Relaxed structures from a DFT study of gaseous SbCl3(PMe3); name: trichloro(trimethylphosphine)antimony

They can include metastable forms and fragments. An ion may have rearranged or come apart. Learned potentials proposed many of the starting structures.

The neutral form of SbCl3(PMe3) (3 C, 3 Cl, 9 H, 1 P and 1 Sb atoms, singlet), relaxed in ωB97X-D3(BJ):
17
pbc="F F F"
Sb 0.911 -0.584 -2.311
Cl -1.35 0.259 -2.912
Cl 2.586 1.099 -1.567
Cl 0.996 -2.809 -1.21
C -1.496 -0.918 0.352
P 0.01 -0.005 -0.025
C -0.385 1.747 0.114
C 1.197 -0.385 1.276
H -1.278 -1.994 0.318
H -1.854 -0.637 1.353
H -2.258 -0.676 -0.401
H -1.14 2.002 -0.641
H 0.526 2.333 -0.067
H -0.774 1.957 1.122
H 0.767 -0.121 2.253
H 2.115 0.19 1.1
H 1.427 -1.459 1.245

The cation of SbCl3(PMe3) (3 C, 3 Cl, 9 H, 1 P and 1 Sb atoms, charge +1, doublet), relaxed in ωB97X-D3(BJ):
17
pbc="F F F"
Sb 0.098 -1.685 -3.188
Cl -1.696 -0.33 -2.567
Cl 1.734 -0.139 -2.575
Cl 0.163 -2.856 -1.171
C -1.467 -0.454 1.084
P -0.005 0.114 0.221
C -0.084 1.873 -0.104
C 1.485 -0.315 1.115
H -1.411 -1.542 1.228
H -1.522 0.047 2.066
H -2.361 -0.209 0.495
H -0.984 2.099 -0.693
H 0.807 2.184 -0.666
H -0.124 2.414 0.856
H 1.48 0.2 2.091
H 2.365 0.001 0.537
H 1.522 -1.402 1.271

The anion of SbCl3(PMe3) (3 C, 3 Cl, 9 H, 1 P and 1 Sb atoms, charge -1, doublet), relaxed in ωB97X-D3(BJ):
17
pbc="F F F"
Sb 1.261 -0.726 -2.137
Cl -1.479 0.321 -2.812
Cl 2.575 1.486 -1.518
Cl 0.228 -3.025 -1.66
C -1.397 -0.969 0.364
P 0.092 -0.034 -0.041
C -0.381 1.704 0.066
C 1.22 -0.309 1.353
H -1.145 -2.032 0.461
H -1.825 -0.578 1.3
H -2.098 -0.843 -0.473
H -1.111 1.892 -0.732
H 0.51 2.323 -0.098
H -0.817 1.897 1.059
H 0.757 -0.002 2.304
H 2.134 0.273 1.172
H 1.476 -1.378 1.392

The neutral form of SbCl2(PMe3) (3 C, 2 Cl, 9 H, 1 P and 1 Sb atoms, doublet), relaxed in ωB97X-D3(BJ):
16
pbc="F F F"
Sb 0.331 2.05 -1.699
Cl 2.572 2.068 -0.542
Cl -2.174 2.111 -1.416
C -0.275 0.667 1.503
P 0.033 0.082 -0.174
C -1.344 -0.995 -0.624
C 1.463 -1.017 -0.1
H 0.584 1.277 1.818
H -1.179 1.292 1.489
H -0.411 -0.178 2.193
H -1.179 -1.387 -1.638
H -1.4 -1.832 0.087
H -2.278 -0.42 -0.618
H 1.245 -1.854 0.581
H 1.671 -1.408 -1.106
H 2.34 -0.456 0.247

The cation of SbCl2(PMe3) (3 C, 2 Cl, 9 H, 1 P and 1 Sb atoms, charge +1, singlet), relaxed in ωB97X-D3(BJ):
16
pbc="F F F"
Sb -0.205 2.53 -0.536
Cl 1.94 2.715 0.303
Cl 0.291 1.946 -2.717
C -0.2 -0.103 1.86
P -0.162 0.071 0.071
C -1.597 -0.741 -0.646
C 1.328 -0.698 -0.563
H 0.668 0.414 2.295
H -1.125 0.333 2.265
H -0.158 -1.169 2.13
H -1.58 -0.612 -1.738
H -1.571 -1.816 -0.409
H -2.522 -0.306 -0.241
H 1.326 -1.763 -0.288
H 1.358 -0.597 -1.657
H 2.21 -0.205 -0.13

The anion of SbCl2(PMe3) (3 C, 2 Cl, 9 H, 1 P and 1 Sb atoms, charge -1, singlet), relaxed in ωB97X-D3(BJ):
16
pbc="F F F"
Sb 2.036 0.277 -1.738
Cl 2.762 1.769 0.468
Cl 0.692 -1.282 -3.383
C -0.642 1.576 0.313
P 0.188 0.028 -0.156
C -1.174 -1.015 -0.743
C 0.632 -0.722 1.44
H 0.129 2.266 0.684
H -1.103 2.004 -0.588
H -1.408 1.399 1.085
H -1.959 -1.072 0.029
H -1.576 -0.597 -1.675
H -0.789 -2.016 -0.979
H -0.227 -0.731 2.13
H 1.461 -0.137 1.861
H 0.977 -1.749 1.252
